Calculations on Pb₅Sn₂Se₇ (Immm) (Immm ordering, 43% unlike pairs) with PBEsol yield a cell volume per atom of 27.8 Å³ per atom.